We ran CCSD(T)//ωB97X-D3(BJ) on the gas-phase dissociation NEtMe2 → CH2NMe2 + CH3 (parent molecule: ethyldimethylamine) (remark: not checked against measurements) and found that its bond dissociation energy at 0 K is 3.43 eV.

When the gas-phase dissociation ZnHEt → ZnEt + H is calculated with PBE0-D3(BJ)//ωB97X-D3(BJ) (remark: not checked against measurements), the bond dissociation energy at 0 K is 3.15 eV.